First-principles data

TiW4Si10 (I4/mmm, No. 139), chromium on the tungsten site (site 1 of 2), Cr doping level: 12.5% | r2SCAN | a: 3.192 Å | cell length c: 39.33 Å | avg. dopant–NN distance (10 neighbors): 2.572 Å | change in average atomic volume: -1.100 %
CdZn3S2Se2 (P-4m2, No. 115) | r2SCAN | a: 3.982 Å | cell length c: 11.36 Å